{"formula": "BaMg4SnSb2", "sg": "R-3m", "case": "temperature: 300", "xc": "Boltzmann equation in r²SCAN", "average lattice thermal conductivity at 300 K from the Boltzmann transport equation with r2SCAN [W/mK]": 5.38, "minimum over directions of the lattice thermal conductivity κ_l at 300 K from r2SCAN Boltzmann transport [W/mK]": 4.51, "r2SCAN Boltzmann-transport lattice thermal conductivity anisotropy (highest/lowest direction) at 300 K": 1.29, "average phonon linewidth-to-frequency ratio at 300 K from the Boltzmann transport equation with r2SCAN [%]": 0.95, "relative coherence contribution to the lattice thermal conductivity at 300 K (BTE, r2SCAN) [%]": 1.82}
{"formula": "wurtzite magnesium monosulfide", "sg": "P63mc", "case": "temperature: 300", "xc": "Boltzmann equation in r²SCAN+rVV10", "average lattice thermal conductivity at 300 K from the Boltzmann transport equation with r2SCAN [W/mK]": 38.70, "minimum over directions of the lattice thermal conductivity (LTC) at 300 K using r²SCAN with a dispersion correction [W/mK]": 37.8, "r2SCAN Boltzmann-transport lattice thermal conductivity anisotropy (highest/lowest direction) at 300 K": 1.07, "average phonon linewidth-to-frequency ratio at 300 K from the Boltzmann transport equation with r2SCAN [%]": 0.66, "relative coherence contribution to the lattice thermal conductivity at 300 K (BTE, r2SCAN) [%]": 0.20}